DFT results

An ordered monolayer of the phosphonic acid C10H6F17O3P (R-PO(OH)2 → RPO3H* + ½ H2, R = 1H,1H,2H,2H-perfluorodecyl) on unmodified TiN (100) surface was studied in optB88-vdW on rev-vdW-DF2 geometries (remark: not checked against measurements; a small difference, which magnifies errors), where its reaction energy ΔE_r per molecule inserted into the monolayer (from 2.80 to 3.20 molecules/nm², negative if downhill) equals -6.7 eV and its reaction energy ΔE_r per molecule inserted into the monolayer (from 3.20 to 3.74 molecules/nm², negative if downhill) equals -3.7 eV. Within optB88-vdW on rev-vdW-DF2 geometries, an ordered monolayer of the thiol C12H26S (R-SH → RS* + ½ H2, R = dodecyl) on adsorbate-free Pt(111) surface (remark: not checked against measurements; a small difference, which magnifies errors) is found to have a reaction energy ΔE_r per molecule inserted into the monolayer (from 3.75 to 4.28 molecules/nm², negative if downhill) of -2.4 eV and a reaction energy ΔE_r per molecule inserted into the monolayer (from 4.28 to 5.00 molecules/nm², negative if downhill) of -1.8 eV. Within rev-vdW-DF2//r2SCAN+rVV10, an inhibitor layer of trichloro(propyl)silane (bound by Si(nPr)Cl3 + H* → SiC3H7Cl2* + HCl) on amorphous SiO2 with 4.1 OH/nm² (slab cell with a surface area of 1.45 nm²) (remark: r2SCAN+rVV10 missed its lab check on layers' densities and losses; one patch of a glass that a learned potential made; the slab has a lower form; this layer may not form) is found to have a reaction energy per added molecule from 0 to 0.7 per nm² of -0.65 eV, a reaction energy per added molecule from 0.7 to 1.4 per nm² of -0.45 eV, a reaction energy per added molecule from 1.4 to 2.1 per nm² of -0.40 eV, a reaction energy per added molecule from 2.1 to 2.8 per nm² of -0.13 eV and a reaction energy per added molecule from 2.8 to 3.4 per nm² of 0.22 eV. An ordered monolayer of the thiol C4H10S (R-SH → RS* + ½ H2, R = butyl) on adsorbate-free W(110) surface was studied in r2SCAN+rVV10 on rev-vdW-DF2 geometries (remark: not checked against measurements; a small difference, which magnifies errors), where its reaction energy ΔE_r per molecule inserted into the monolayer (from 3.54 to 4.04 molecules/nm², negative if downhill) equals -2.8 eV and its reaction energy ΔE_r per molecule inserted into the monolayer (from 4.04 to 4.72 molecules/nm², negative if downhill) equals -2.5 eV. An ordered monolayer of the carboxylic acid C9H18O2 (R-COOH → RCOO* + H*, R = octyl, H* on a surface anion) on bare (101) surface of anatase TiO2 was studied in BEEF-vdW on rev-vdW-DF2 geometries (remark: not checked against measurements; a small difference, which magnifies errors; at one density or more, protons moved, so the layer isn't quite the equation's product), where its reaction energy ΔE_r per molecule inserted into the monolayer (from 2.58 to 3.45 molecules/nm², negative if downhill) equals -1.6 eV and its reaction energy ΔE_r per molecule inserted into the monolayer (from 3.45 to 5.17 molecules/nm², negative if downhill) equals -1.2 eV. An inhibitor layer of acetone (bound by acetone → C3H5O* + ½ H2) on bare Ru(0001) (1.57 nm² cell) was studied in r2SCAN+rVV10 (remark: this method missed its lab check on layers' densities and losses), where its reaction energy per added molecule from 0 to 0.6 per nm² equals -1.31 eV, its reaction energy per added molecule from 0.6 to 1.3 per nm² equals -1.32 eV, its reaction energy per added molecule from 1.3 to 1.9 per nm² equals -1.15 eV, its reaction energy per added molecule from 1.9 to 2.5 per nm² equals -1.17 eV, its reaction energy per added molecule from 2.5 to 3.8 per nm² equals -1.08 eV and its reaction energy per added molecule from 3.8 to 4.4 per nm² equals -0.79 eV. Within BEEF-vdW on rev-vdW-DF2 geometries, an ordered monolayer of the alcohol C8H18O (R-OH → RO* + ½ H2, R = octyl) on adsorbate-free Cu(111) surface (remark: not checked against measurements; a small difference, which magnifies errors) is found to have a reaction energy ΔE_r per molecule inserted into the monolayer (from 3.64 to 4.55 molecules/nm², negative if downhill) of 0.2 eV and a reaction energy ΔE_r per molecule inserted into the monolayer (from 4.55 to 5.21 molecules/nm², negative if downhill) of -0.1 eV. Within r2SCAN+rVV10, an inhibitor layer of methoxytrimethylsilane (bound by SiMe3(OMe) + H* → SiC3H9* + CH4O) on amorphous HfO2 with 6.7 OH/nm² (slab cell with a surface area of 1.19 nm²) (remark: this method missed its lab check on layers' densities and losses; one patch of a glass that a learned potential made) is found to have a reaction energy per added molecule from 0 to 0.8 per nm² of -0.45 eV, a reaction energy per added molecule from 0.8 to 1.7 per nm² of -0.47 eV, a reaction energy per added molecule from 1.7 to 2.5 per nm² of -0.17 eV and a reaction energy per added molecule from 2.5 to 3.3 per nm² of 0.10 eV. Within BEEF-vdW on rev-vdW-DF2 geometries, an ordered monolayer of the carboxylic acid C5H10O2 (R-COOH → RCOO* + H*, R = butyl, H* on a surface anion) on unmodified Cu2O (111) surface (remark: not checked against measurements; a non-stoichiometric surface may be more stable; a small difference, which magnifies errors; at one density or more, not every molecule is bonded to the surface; at one density or more, protons moved, so the layer isn't quite the equation's product; at one density or more, includes a rearrangement of the surface) is found to have a reaction energy ΔE_r per molecule inserted into the monolayer (from 3.23 to 4.84 molecules/nm², negative if downhill) of -0.9 eV. Within optB88-vdW//r2SCAN+rVV10, an inhibitor layer of benzaldehyde (bound by benzaldehyde + H* → C7H7O*) on a-Si3N4 with an areal density of 4.3 per nm² for NH2 and 4.3 per nm² for NH (slab cell with a surface area of 1.16 nm²) (remark: r2SCAN+rVV10 missed its lab check on layers' densities and losses; one patch of a glass that a learned potential made; the slab has a lower form; this layer may not form) is found to have a reaction energy per added molecule from 0 to 0.9 per nm² of -0.98 eV, a reaction energy per added molecule from 0.9 to 1.7 per nm² of -0.91 eV, a reaction energy per added molecule from 1.7 to 2.6 per nm² of -0.87 eV, a reaction energy per added molecule from 2.6 to 3.4 per nm² of -0.93 eV, a reaction energy per added molecule from 3.4 to 4.3 per nm² of -0.86 eV and a reaction energy per added molecule from 4.3 to 5.2 per nm² of 0.86 eV. Within optB88-vdW//r2SCAN+rVV10, an inhibitor layer of butanethiol (bound by BuSH → C4H9S* + ½ H2) on Mo(110) with a (2×1) array of threefold-coordinated O adatoms at a coverage of 0.5 ML (slab cell with a surface area of 1.82 nm²) (remark: r2SCAN+rVV10 missed its lab check on layers' densities and losses) is found to have a reaction energy per added molecule from 0 to 0.6 per nm² of -2.07 eV, a reaction energy per added molecule from 0.6 to 1.1 per nm² of -2.05 eV, a reaction energy per added molecule from 1.1 to 1.7 per nm² of -2.00 eV, a reaction energy per added molecule from 1.7 to 2.2 per nm² of -2.01 eV, a reaction energy per added molecule from 2.2 to 2.8 per nm² of -2.12 eV and a reaction energy per added molecule from 2.8 to 3.3 per nm² of -1.84 eV. Within rev-vdW-DF2, an ordered monolayer of the sulfonic acid C6H6O3S (R-SO3H → RSO3* + H*, R = phenyl, H* on a surface anion) on bare monoclinic WO3(001) (remark: not checked against measurements; a small difference, which magnifies errors; at one density or more, protons moved, so the layer isn't quite the equation's product) is found to have a reaction energy ΔE_r per molecule inserted into the monolayer (from 1.84 to 3.69 molecules/nm², negative if downhill) of -1.6 eV. An ordered monolayer of the carboxylic acid C19H38O2 (R-COOH → RCOO* + ½ H2, R = octadecyl) on adsorbate-free Au(111) surface was studied in rev-vdW-DF2 (remark: not checked against measurements; without the herringbone reconstruction; a small difference, which magnifies errors), where its reaction energy ΔE_r per molecule inserted into the monolayer (from 3.92 to 4.58 molecules/nm², negative if downhill) equals -1.3 eV and its reaction energy ΔE_r per molecule inserted into the monolayer (from 4.58 to 5.49 molecules/nm², negative if downhill) equals -1.5 eV. Within HSE06-D3(BJ)//r2SCAN+rVV10, an inhibitor layer of bis(dimethylamino)dimethylsilane (bound by SiMe2(NMe2)2 + H* → SiC4H12N* + C2H7N) on amorphous Al2O3 with 7.2 OH/nm² (slab cell with a surface area of 1.11 nm²) (remark: r2SCAN+rVV10 missed its lab check on layers' densities and losses; one patch of a glass that a learned potential made; the full layer is bonded otherwise than a lone molecule; the slab has a lower form) is found to have a reaction energy per added molecule from 0.9 to 1.8 per nm² of -1.36 eV and a reaction energy per added molecule from 1.8 to 2.7 per nm² of -0.56 eV. An inhibitor layer of ethanol (bound by EtOH → C2H5O* + ½ H2) on Co(0001) (clean surface) (slab cell with a surface area of 1.47 nm²) was studied in rev-vdW-DF2//r2SCAN+rVV10 (remark: r2SCAN+rVV10 missed its lab check on layers' densities and losses), where its reaction energy per added molecule from 4.1 to 4.8 per nm² equals -0.52 eV, its reaction energy per added molecule from 4.8 to 5.4 per nm² equals -0.49 eV and its reaction energy per added molecule from 5.4 to 6.1 per nm² equals 0.29 eV. Within optB88-vdW//r2SCAN+rVV10, an inhibitor layer of aniline (bound by aniline → C6H6N* + H*) on clean (001) surface of C54-type TiSi2 (slab cell with a surface area of 1.57 nm²) (remark: r2SCAN+rVV10 missed its lab check on layers' densities and losses; the full layer is bonded otherwise than a lone molecule; the slab has a lower form) is found to have a reaction energy per added molecule from 3.8 to 4.5 per nm² of -1.21 eV.